With hybrid DFT (HSE06), we obtain for AgCu2Sc3TeSe5 [No. 157] a calculated least direct gap of 2.21 eV.